## monoclinic hafnium dioxide [P2₁/c], pair made of a S substitutional on O and an O monovacancy (S_O–V_O), defect charge +1, S = 1/2, O positions (3 × Hf, d_avg = 2.08 Å) and (3 × Hf, d_avg = 2.08 Å), ~C1 point symmetry
HSE06 hybrid DFT results
combined contribution of all hafnium atoms to the net spin magnetisation: 0.62 electrons
combined contribution of all oxygen atoms to the net spin magnetisation: 0.30 electrons
combined contribution of all sulfur atoms to the net spin magnetisation: 0.08 electrons